Calculated properties

Task: estimate the r2SCAN meta-GGA result for Sc₂MgN(101̄0) surface (space group #194) (13.9 Å thick film).
Answer: work function 3.22 eV

Task: estimate the DFT (PBEsol) result for Pd₂LaMg₂(100) surface (space group #139) (6.2 Å thick film).
Answer: work function 3.65 eV

Task: estimate the DFT-LDA result for Zr₆C₅O(010) surface (space group #12) (9.9 Å thick film).
Answer: work function 3.90 eV

Q: What does r2SCAN meta-GGA give for Nb₂Ta(001) surface (space group #139) (4.9 Å thick film)?
A: The work function is 3.58 eV.

Task: estimate the r2SCAN meta-GGA result for the (11-20) surface of Zr2TiNbN4 (space group P-6m2) (7.6 Å film).
Answer: work function 3.86 eV

Task: estimate the r²SCAN+SOC result for PtPdSb₂(101̄0) surface (space group #164) (3.6 Å thick film).
Answer: work function 5.17 eV

Task: estimate the DFT (PBEsol) result for Ga₂ZrSc₂(101) surface (space group #127) (12.3 Å thick film).
Answer: work function 3.50 eV

Task: estimate the WC result for a (100)-cut slab of ZnPt₂SrGe (~9 Å thick, indexed on the ordered crystal's axes).
Answer: work function 3.82 eV